DFT results

Compound	Symmetry	System	Method	Remark	Result
LaNi3Zn2	-	(110) thin film, ~12 Å thick, indexed on the ordered crystal's axes, outermost Ni replaced by Co	DFT-HSE06	-	net magnetic moment 0.18 μB/atom
Nb2WVS8	Pmm2, No. 25	-	HSE06+D3(BJ)	-	calculated band gap 0.00 eV
La2PdIn2	C2/m, No. 12	-	r2SCAN+SOC	-	formation energy -0.72 eV/atom
Cs3K2AuAs2	R-3m, No. 166	(11-20)-oriented surface, 6.0 Å thick	PET-MAD-S 1.6 (machine-learned potential)	-	surface energy 0.23 J/m2
Nb2TiVS5O3	Cm, No. 8	-	MS0	-	density of states within about 0.4 eV of the Fermi level 0.179 states/eV per atom; spin polarisation near the Fermi level 22.92 %; largest spin moment on one atom 1.766 μB
Na2BiSbO4	C2, No. 5	F on the O site (FO) (3-fold site), 1 in every 16 substituted	DFT-PBEsol	-	calculated widest gap near the Fermi level 0.930 eV; calculated gap between filled and empty levels 0.000 eV
LaO2	Amm2	(010) surface, 7.4 Å film	DFT (LDA)	-	electron affinity 2.74 eV
Hf2Ta2Se7Te	Pm	neutral Se vacancy (site 3 of 7), 24-atom cell	optB88-vdW	-	density of states within about 0.4 eV of the Fermi level 0.316 states/eV per atom
Ta3W2	I4/mmm, No. 139	neutral H interstitial (H_i), W-rich environment, 25 atoms per supercell	PET-OMat-S (machine-learned potential)	-	formation energy -0.39 eV
Co2NiSi3	-	(11-20) thin film, thickness ≈ 8 Å, indexed as {110} in the underlying cubic cell	HSE03+SOC	-	calculated band gap 0.00 eV
Ca4GeTe3S2	P1	-	DFT-PBEsol	-	hole mass (harmonic mean over directions) 0.617 m_e; median energy of the optical transitions 4.192 eV; energy of mixing from Ca4GeS5 and Ca4GeTe5 in the I4 structure 53.63 meV/atom
SrMgPd2	R-3m	(11-20) surface, 4.5 Å film	HSE03	-	density of states within about 0.2 eV of the Fermi level 0.462 states/eV per atom
LiBaBi	P4/nmm, No. 129	(100)-oriented surface, 14.9 Å thick	HISS	-	electron affinity 1.78 eV
1T-niobium disulfide	-	Au on the Nb site (AuNb), 1 in every 9 substituted	DFT (LDA)	-	density of states within about 0.4 eV of the Fermi level 0.499 states/eV per atom
YNb2Al4	I4/mmm, No. 139	neutral Nb antisite on the Al site (NbAl), 28-atom supercell, referenced to the pure elements	PET-MAD-S 1.6 (machine-learned potential)	-	formation energy 1.54 eV
HfCu2	P6/mmm, No. 191	(11-20)-oriented surface, 8.4 Å thick	vdW-DF3-opt2	doubtful: it includes the strain energy of another functional's geometry	surface energy 2.23 J/m2
Ti5C3P2	R-3m	B substituting for C (site 1 of 2), 1 in 12	DFT-PBEsol	-	substitution energy 0.98 eV
Ca5Pd4Ag	P4/mmm	-	MACE-MPA-0 (machine-learned potential)	-	volume 22.6 Å³/atom
AlGaTe5	I-4, No. 82	-	PET-OMat-S (machine-learned potential)	-	transverse speed of sound in a polycrystal 1.796 km/s; elastic Debye temperature 180.1 K
Ni3In2	P63/mmc	-	DFT-r2SCAN	-	volume 15.1 Å³/atom
AsP3	-	Pb on the As site (PbAs) in a sheet, 1 in every 12 substituted	HSE12s	-	calculated widest gap near the Fermi level 1.108 eV; net spin moment of the cell 1 μB; largest spin moment on one atom 0.173 μB
CdZn3S3Se	Amm2, No. 38	neutral S-site vacancy (VS) (next to 1 Cd and 3 Zn), 32-atom supercell, referenced to the pure elements	DFT (LDA)	doubtful: it includes the strain energy of another functional's geometry	formation energy 3.28 eV
Al2V2O7	C2/c, No. 15	neutral O-site vacancy (v_O) (site 3 of 4), 44-atom supercell	DFT-HSE06	-	calculated widest gap near the Fermi level 0.934 eV; calculated gap between filled and empty levels 0.178 eV; net spin moment of the cell 10 μB; largest spin moment on one atom 1.397 μB
AgInSn3	C2/m	(001) surface, 5.8 Å film	DFT (LDA)	doubtful: it includes the strain energy of another functional's geometry	surface energy 0.45 J/m2